Calculated properties

(10-10)-oriented Zr2VN3 surface (P-3m1), 5.4 Å slab by PBEsol (remark: doubtful: the gap is so narrow that the bands may be crossed or inverted) → theoretical bandgap 0.1 eV
(11-20)-oriented AlInO3 surface (R3c), 5.2 Å slab by HSE06@PBE → theoretical bandgap 3.1 eV
Y2GaInN4 (R-3m) by HSEsol → theoretical bandgap 2.7 eV
SnGe3Se2S2 (Pm) by PBE0@PBE → theoretical bandgap 1.8 eV
BaScO2I (Cmcm), (100) surface, 9.1 Å film by r2SCAN+D3(BJ)-ATM → theoretical bandgap 0.6 eV
(11-20)-oriented Si2CGe surface (R3m), 3.5 Å slab by PBE → theoretical bandgap 0.6 eV
SnPtS2Se2 (C2/m), free-standing 2D crystal, 1L by HSE06@PBE → theoretical bandgap 1.5 eV
AgLiS (Cmcm), (100) surface, 4.5 Å film by HSE06@PBE → theoretical bandgap 3.4 eV